Calculated properties

Task: estimate the PET-MAD-S 1.6 (machine-learned potential) result for Br substituting for Te in a sheet of In2TeSe (1 in 9).
Answer: substitution energy -0.4 eV

Q: What does LDA give for Mg₂Ag₄SiGeTe₈ in C2?
A: The computed band gap is 0.3 eV.

Task: estimate the PET-OMAD-S (machine-learned potential) result for a neutral Pd-on-Ta antisite in Ta2PdS6 in C2/m (27-atom cell, from the pure elements) (remark: doubtful: it includes the strain energy of another functional's geometry).
Answer: formation energy 4.2 eV

Q: What does LDA give for a (001) slab of scheelite-type CaZnF₄ (8.2 Å slab)?
A: The computed band gap is 5.4 eV.